First-principles data

Q: What does DFT-PBEsol give for Zn solute at the Σ5(210)[001] STGB in bcc W (one solute per 0.90 nm² of boundary area) (remark: the same calculation in r2SCAN missed its lab check)?
A: The lowest segregation energy, referenced to a substitutional site in bulk W (negative values favour segregation) is -1.13 eV.